amorphous oxide with a metal composition of In:Ga:Zn = 2:3:1, In atom (bonded to 6 O; 3.88 Å from the defect) at an O vacancy (charge +2; the missing O was bonded to 2 Ga and 1 Zn; nearest metals Zn at 1.6 Å, Ga at 2.4 Å, Ga at 2.7 Å, Zn at 3.5 Å and Ga at 3.5 Å) | HSE06 on r2SCAN geometries (remark: such values missed their lab check, which had only other elements; a learned potential made the glass) | ¹¹⁵In C_Q: -241 MHz
clean (2 × 1) Si(001) surface, band of the antisymmetric Ge-H stretch of GeH2 bonded to Ge (one mode per cell) at the reacting site after the step Ge2H6(g) → Ge2H5* + H* (at neighbouring atoms of two dimers in one row (bare Si and bare Si)), 2.4 nm² cell | GGA-PBEsol (remark: not checked against measurements; the product may have lower forms; rough, from few k-points) | IR intensity per cell summed over both in-plane directions: 150 km/mol
ferroelectric NbLiO₃ (R3c), Ga_{Nb} | HSE (remark: the carriers may be the host's own; a charge may not be stable; the host's gap is unsure) | (+4/+3) CTL above the VBM: 0.86 eV | (+4/+3) CTL below the CBM: 4.37 eV
Al_ad on Rh(211) | r2SCAN+rVV10//rev-vdW-DF2 (remark: the same calculation in rev-vdW-DF2 missed its lab check; the slab's lower magnetic state isn't used) | E_f vs. bulk Al: -2.21 eV
the gas-phase reaction Ca(dmap)2 + H2O → Ca(OH)(dmap) + Hdmap, dmap: 1-dimethylamino-2-propoxo | transition-state theory on ωB97M-V//PBE0-D3(BJ) (remark: not checked against measurements; the saddle lies below the separated products; the reactants first form a complex; the barrier from the reactants' complex may be much higher) | log10 of the rate per molecule in s⁻¹ at a co-reactant partial pressure of 100 Pa and 200 °C: 3.8 | log10 of the rate per molecule in s⁻¹ at a co-reactant partial pressure of 100 Pa and 300 °C: 4.8 | log10 of the rate per molecule in s⁻¹ at a co-reactant partial pressure of 100 Pa and 400 °C: 5.4
substrate-free 1L-SnO with one adsorbed O atom | r2SCAN+rVV10 | preferred charge state when the Fermi level lies at the middle of the band gap: 0.00 e
amorphous-phase InGaZnO₄, Ga atom (bonded to 4 O; 3.30 Å from the defect) at interstitial H (charge -1; as a hydroxyl; nearest metals Zn at 2.6 Å, Zn at 2.7 Å, In at 2.7 Å, Ga at 3.1 Å and Ga at 3.3 Å) | LAK on r2SCAN geometries (remark: such values missed their lab check; a learned potential made the glass; metals trap two of the electrons, and in HSE06 such forms are almost never as stable as charge +1; includes a lasting rearrangement of the glass; the sign means little, as η is near 1) | ⁷¹Ga quadrupolar coupling constant C_Q: 15.1 MHz
gaseous BCl2(OSiMe3), name: dichloro(trimethylsiloxy)borane | r2SCAN-D4//ωB97X-D3(BJ) (remark: not checked against measurements; the ion is at best metastable) | anion vertical detachment energy: 1.67 eV
wurtzite GaN (P63mc), Ba on Ga's site, charge -1, no free-carrier scattering, 1e20 defects/cm³ | PBEsol (partly with r2SCAN force constants) + T-matrix and Boltzmann transport (remark: the same calculation in r2SCAN missed its lab check on dopants that give free carriers; the defect's scattering is probably a little low; from a small supercell, whose images affect the defect strongly) | mean defect scattering rate of 1 THz phonons: 0.57 ns⁻¹ | mean defect scattering rate of 1.5 THz phonons: 6.3 ns⁻¹ | mean defect scattering rate of 2 THz phonons: 170 ns⁻¹ | mean defect scattering rate of 3 THz phonons: 72 ns⁻¹ | mean defect scattering rate of 4 THz phonons: 72 ns⁻¹ | mean defect scattering rate of 6 THz phonons: 61 ns⁻¹
Pt(111)/a-SiO₂/Pt(111), model's 4 Pt atoms bonded to nine Pt and one Si in the electrode in a stack | PBEsol on r2SCAN geometries (remark: atoms' shifts narrowly missed their lab check; one small model of the interface; the stack has a lower, rebuilt form) | initial-state ⟨ΔE_B⟩ of Pt 4f referenced to the mean line inside the electrode: -0.24 eV | lower end of the range of initial-state Pt 4f XPS shifts relative to the mean line within the electrode: -0.27 eV | highest Pt 4f binding energy shift in the initial-state approximation, relative to the average binding energy in the electrode interior: -0.19 eV
anatase TiO2 with 1 La for Ti and 1 interstitial Li in 8 formula units, lowest arrangement found, stress-free, space group P1 | HSE06 on r2SCAN+rVV10 geometries (remark: not checked against measurements) | computed VBM–CBM gap: 3.33 eV
the gas-phase reaction Zn(C2H5)F → Zn(C2H5) + F | PBE0-D3(BJ) (remark: not checked against measurements) | Δ_rH(298 K): 516.2 kJ/mol | molar reaction entropy at 298 K, 1 bar: 138 J/(mol K)
gas-phase reaction Pt(MeCp)Me3 + H2O → Pt(MeCp)Me2(OH) + CH4 | ωB97M-V//PBE0-D3(BJ) (remark: not checked against measurements; the barrier from the reactants' complex may be much higher) | enthalpy of activation at 298 K (one step, relative to separated reactants): 184.9 kJ/mol | ΔG^‡ at 298 K, 1 bar for one step, referenced to isolated reactants: 231 kJ/mol | ΔG^‡ at 500 K, 1 bar for one step, referenced to isolated reactants: 263 kJ/mol | ΔG^‡ at 700 K, 1 bar for one step, referenced to isolated reactants: 293 kJ/mol
gas-phase reaction Hf(NH2)2(NMe2)2 → Hf(NH2)(NMe2)2 + NH2 | a collision-limit estimate on PBE0-D3(BJ) (remark: not checked against measurements) | upper limit of log10 k∞ (k∞ in s⁻¹) at 200 °C: -28.8 | upper limit of log10 k∞ (k∞ in s⁻¹) at 300 °C: -20.7 | upper limit of log10 k∞ (k∞ in s⁻¹) at 400 °C: -15.0
cyclo[C(CH₂CH₃)(SiCl)CHCHCHCH](ad) → C2H5C5H4(ad) + SiCl(ad) on NiSi(111) (Ni/Si termination) | harmonic transition-state theory on RPBE//rev-vdW-DF2 (remark: the surface itself rearranges) | log₁₀ of the forward rate constant k_f (s⁻¹) at 200 °C: 6.5 | log₁₀ of the forward rate constant k_f (s⁻¹) at 300 °C: 7.7 | log₁₀ of the forward rate constant k_f (s⁻¹) at 400 °C: 8.6
wurtzite GaN co-doped with Li (8.33% of cation sites) and Si (16.7% of cation sites), stress-free, one quasi-random Ga36Si8Li4N48 cell, single domain | HSE (remark: not checked against measurements) | piezoelectric coefficient e33: 0.77 C m⁻² | piezoelectric coefficient e31: -0.36 C m⁻² | piezoelectric coefficient e15: -0.27 C m⁻² | effective piezoelectric stress coefficient e31,f of a clamped film: -0.54 C m⁻²